Computed values

With r²SCAN+rVV10, we obtain for P21/m MoTe2(001) on I4/mmm Ca4Sb2O(001) (remark: this method failed a lab check: work of separation) a work of separation W_sep of 0.43 J/m2.
With r²SCAN+rVV10, we obtain for P63/mmc Pm(0001) on Fm-3m HfC(100) a work of separation W_sep of 2.42 J/m2, a minimum atom–atom distance between film and substrate of 2.51 Å and a contact potential difference of -0.93 eV.
Calculations on I-42d MgGeP2(110) on R-3m RbSmS2(10-11) with r²SCAN+rVV10 yield a work of separation W_sep of 0.48 J/m2, a minimum atom–atom distance between film and substrate of 2.25 Å and an interface dipole barrier of 1.89 eV.
Calculations on P-4m2 AlGaAs2(100) [zincblende (110)] covered by Imma MgB7(010) with r²SCAN+rVV10 yield a work of separation W_sep of 2.67 J/m2, a minimum atom–atom distance between film and substrate of 2.11 Å and an interface dipole barrier of -0.50 eV.
Calculations on P-4m2 AlGaAs2(001) [zincblende (100)] covered by Fd-3m PrMg2(100) with r²SCAN+rVV10 (remark: this method failed a lab check: work of separation) yield a work of separation W_sep of 1.95 J/m2.
Calculations on R-3m MoB2(10-14) covered by Pmmn Ag3Sn(100) with r²SCAN+rVV10 yield a work of separation W_sep of 2.18 J/m2, a minimum atom–atom distance between film and substrate of 2.27 Å and a contact potential difference of -0.22 eV.
With r²SCAN+rVV10, we obtain for Im-3m Fe(110) on I4/m Hf5Te4(110) a work of separation W_sep of 2.26 J/m2, a minimum atom–atom distance between film and substrate of 2.52 Å and a contact potential difference of 1.57 eV.
With r²SCAN+rVV10, we obtain for Pca21 HfO2(110) on Fmmm Cs2P3(100) a work of separation W_sep of 0.72 J/m2, a minimum atom–atom distance between film and substrate of 2.75 Å and an interface dipole barrier of 1.02 eV.
Calculations on I-4 ZnIn2Se4(100) covered by I4/mcm Mo2B(001) with r²SCAN+rVV10 (remark: this method failed a lab check: work of separation) yield a work of separation W_sep of 2.25 J/m2.
With r²SCAN+rVV10, we obtain for P-3m1 CaMg2As2(0001) covered by Pbam PbZrO3(011) a work of separation W_sep of 1.14 J/m2, a minimum atom–atom distance between film and substrate of 1.89 Å and an interface dipole barrier of 0.44 eV.
With r²SCAN+rVV10, we obtain for BiOCl(001) with a Cu(111) overlayer (remark: this method failed a lab check: a work of adhesion's change between two substrates) a work of separation W_sep of 0.42 J/m2, a work of adhesion (limited to the metal's work of cohesion) of 0.42 J/m2 and an equilibrium contact angle of 141 degrees.
Calculations on P6/mmm YCu5(0001) covered by Pm-3m FeNi3(111) with r²SCAN+rVV10 yield a work of separation W_sep of 3.83 J/m2, a minimum atom–atom distance between film and substrate of 2.48 Å and a contact potential difference of 1.00 eV.
Calculations on Cu2O(111) with an Ir(001) overlayer with r²SCAN+rVV10 (remark: this method failed a lab check: a work of adhesion's change between two substrates) yield a work of separation W_sep of 2.87 J/m2, a work of adhesion (limited to the metal's work of cohesion) of 2.87 J/m2 and an equilibrium contact angle of 101 degrees.
With r²SCAN+rVV10, we obtain for SnO(001) with an Ag(111) overlayer (remark: this method failed a lab check: a work of adhesion's change between two substrates) a work of separation W_sep of 0.82 J/m2, a work of adhesion (limited to the metal's work of cohesion) of 0.82 J/m2 and an equilibrium contact angle of 110 degrees.
Calculations on CoSi(110) with a Ga(010) overlayer with r²SCAN+rVV10 yield a work of separation W_sep of 2.32 J/m2, a work of adhesion (limited to the metal's work of cohesion) of 2.32 J/m2, an equilibrium contact angle of 41 degrees and an interface spacing of 1.31 Å.
With r²SCAN+rVV10, we obtain for I4/mmm XeF2(101) covered by C2/m GaTe(20-1) a work of separation W_sep of 0.24 J/m2, a minimum atom–atom distance between film and substrate of 3.21 Å and an interface dipole barrier of -0.27 eV.
With r²SCAN+rVV10, we obtain for Fm-3m Mg2Ge(111) covered by P-4m2 AlGaAs2(100) [zincblende (110)] a work of separation W_sep of 0.76 J/m2, a minimum atom–atom distance between film and substrate of 2.51 Å and an interface dipole barrier of 1.55 eV.
Calculations on Cmcm ZrGe2(001) covered by P4_2/mnm Ti2N(110) with r²SCAN+rVV10 yield a work of separation W_sep of 3.66 J/m2, a minimum atom–atom distance between film and substrate of 2.45 Å and a contact potential difference of -0.98 eV.
With r²SCAN+rVV10, we obtain for Fd-3m LaNi2(110) on Fd-3m La2Hf2O7(110) (remark: this method failed a lab check: work of separation) a work of separation W_sep of 1.52 J/m2.
Calculations on P-4m2 AlInAs2(112) [zincblende (110)] on Fd-3m ZnGa2O4(110) with r²SCAN+rVV10 yield a work of separation W_sep of 1.36 J/m2, a minimum atom–atom distance between film and substrate of 1.80 Å and an interface dipole barrier of -0.20 eV.
With r²SCAN+rVV10, we obtain for Fm-3m SrO(100) covered by P-4m2 AlInAs2(001) [zincblende (100)] a work of separation W_sep of 0.82 J/m2, a minimum atom–atom distance between film and substrate of 2.19 Å and an interface dipole barrier of 2.35 eV.
Calculations on Pmmn Cu3Al(100) on Pnma MgB4(100) with r²SCAN+rVV10 (remark: this method failed a lab check: work of separation) yield a work of separation W_sep of 1.71 J/m2.
With r²SCAN+rVV10, we obtain for Cmce Ba2PdF6(100) covered by I-42d MgGeAs2(001) a work of separation W_sep of 1.21 J/m2, a minimum atom–atom distance between film and substrate of 1.91 Å and an interface dipole barrier of 1.01 eV.
Calculations on Pm-3m SrTiO3(100) covered by P4/mmm CoPt(001) with r²SCAN+rVV10 (remark: this method failed a lab check: work of separation) yield a work of separation W_sep of 2.90 J/m2.